Calculated properties

[DFT-r2SCAN] rock-salt HfC (space group Fm-3m): PDOS(EF) of hafnium 5d orbitals per eV per atom of Hf = 0.075, PDOS(EF) of carbon 2p orbitals per eV per atom of C = 0.15
[r2SCAN+rVV10] PaSe5 (space group Cmcm, orthorhombic): PDOS(EF) of protactinium 6d orbitals per eV per atom of Pa = 0.032, PDOS(EF) of protactinium 5f orbitals per eV per atom of Pa = 0.19, PDOS(EF) of selenium 4p orbitals per eV per atom of Se = 0.071
[DFT-r2SCAN] Al3PtNi2Zr3 (space group P-62m, hexagonal): PDOS(EF) of zirconium 4d orbitals per eV per atom of Zr = 1.08, PDOS(EF) of nickel 3d orbitals per eV per atom of Ni = 0.59, PDOS(EF) of platinum 5d orbitals per eV per atom of Pt = 0.17, PDOS(EF) of aluminum 3p orbitals per eV per atom of Al = 0.50
[DFT-r2SCAN] Sn7ZnBa2 (space group P-4m2, tetragonal): PDOS(EF) of barium 5d orbitals per eV per atom of Ba = 0.33, PDOS(EF) of zinc 3d orbitals per eV per atom of Zn = 0.004, PDOS(EF) of tin 5s orbitals per eV per atom of Sn = 0.079, PDOS(EF) of tin 5p orbitals per eV per atom of Sn = 0.30